DFT results

## Bi3InSe6 (space group R3m, rhombohedral)
a photovoltaic cell's simulation (drift-diffusion, with HSE06's gap and AMSET on r2SCAN's bands) results
PCE under a 638 nm laser: 1.7 %
FF under 638 nm laser irradiation: 39 %
short-circuit current density Jsc normalized to laser irradiance at 638 nm: 514 mA/W
Voc (638 nm laser): 0.09 V

## Ga2AlTe3 (space group C2/m), light: 638, lifetime: 1, gap: HSE06, bands: semilocal, shift: -0.16
a photovoltaic cell's simulation (drift-diffusion from r2SCAN+rVV10 and HSE06, with an input set by hand) results
remark: with an input set by hand
PCE under a 638 nm laser: 37.91 %
Voc (638 nm laser): 1.17 V
short-circuit current density Jsc normalized to laser irradiance at 638 nm: 416 mA/W
FF under 638 nm laser irradiation: 78 %

## ordered In0.75Al0.25P (space group I-42m, tetragonal), light: 638, lifetime: 1, gap: HSE06, bands: semilocal, shift: -0.08
a photovoltaic cell's simulation (drift-diffusion from r2SCAN and HSE06, with an input set by hand) results
remark: with an input set by hand
PCE under a 638 nm laser: 54.0 %
Voc (638 nm laser): 1.42 V
short-circuit current density Jsc normalized to laser irradiance at 638 nm: 479 mA/W
FF under 638 nm laser irradiation: 79 %

## GaAsSe (space group Pnma), light: 638, lifetime: 1, gap: G0W0, bands: semilocal
a photovoltaic cell's simulation (drift-diffusion, with G0W0's gap and AMSET on r2SCAN's bands) results
PCE under a 638 nm laser: 0.00 %

## half-Heusler ZrPtSn
a photovoltaic cell's simulation (drift-diffusion, with HSE06's gap and AMSET on r2SCAN's bands) results
PCE under a 638 nm laser: 0.00 %

## ordered ZnSnSb0.5P1.5 (space group C2, monoclinic)
a photovoltaic cell's simulation (drift-diffusion, with HSE06's gap and AMSET on r2SCAN's bands) results
PCE under a 638 nm laser: 25.7 %
FF under 638 nm laser irradiation: 78 %
short-circuit current density Jsc normalized to laser irradiance at 638 nm: 511 mA/W
Voc (638 nm laser): 0.65 V

## As2TeSe2 (space group C2/m)
a photovoltaic cell's simulation (drift-diffusion, with HSE06's gap and AMSET on r2SCAN's bands) results
PCE under a 638 nm laser: 22.1 %
FF under 638 nm laser irradiation: 75 %
short-circuit current density Jsc normalized to laser irradiance at 638 nm: 514 mA/W
Voc (638 nm laser): 0.57 V

## InSe3 (space group P1, triclinic)
a photovoltaic cell's simulation (drift-diffusion, with HSE06's gap and AMSET on r2SCAN's bands) results
PCE under a 638 nm laser: 32.9 %
FF under 638 nm laser irradiation: 75 %
short-circuit current density Jsc normalized to laser irradiance at 638 nm: 480 mA/W
Voc (638 nm laser): 0.92 V

## YAs3Te6 (space group P21/m, monoclinic)
a photovoltaic cell's simulation (drift-diffusion, with HSE06's gap and AMSET on r2SCAN's bands) results
PCE under a 638 nm laser: 0.96 %
FF under 638 nm laser irradiation: 34 %
short-circuit current density Jsc normalized to laser irradiance at 638 nm: 514 mA/W
Voc (638 nm laser): 0.05 V

## Mg2ZnP2 (space group Ibca, orthorhombic), light: 638, lifetime: 1, gap: HSE06, bands: semilocal
a photovoltaic cell's simulation (drift-diffusion, with HSE06's gap and AMSET on r2SCAN's bands) results
PCE under a 638 nm laser: 2.4 %
Voc (638 nm laser): 1.24 V
short-circuit current density Jsc normalized to laser irradiance at 638 nm: 36 mA/W
FF under 638 nm laser irradiation: 54 %

## Bi2InSe4I (space group Cmcm, orthorhombic), light: 638, lifetime: 1, gap: HSE06, bands: semilocal
a photovoltaic cell's simulation (drift-diffusion, with HSE06's gap and AMSET on r2SCAN's bands) results
PCE under a 638 nm laser: 32.8 %
Voc (638 nm laser): 0.95 V
short-circuit current density Jsc normalized to laser irradiance at 638 nm: 468 mA/W
FF under 638 nm laser irradiation: 74 %

## InGeTe3 (space group R-3, rhombohedral), light: 638, lifetime: 1, gap: HSE06, bands: semilocal
a photovoltaic cell's simulation (drift-diffusion, with HSE06's gap and AMSET on r2SCAN's bands) results
PCE under a 638 nm laser: 24.64 %
Voc (638 nm laser): 0.63 V
short-circuit current density Jsc normalized to laser irradiance at 638 nm: 507 mA/W
FF under 638 nm laser irradiation: 77 %

## half-Heusler TiPtSn (space group F-43m, cubic)
a photovoltaic cell's simulation (drift-diffusion, with HSE06's gap and AMSET on r2SCAN's bands) results
PCE under a 638 nm laser: 0.00 %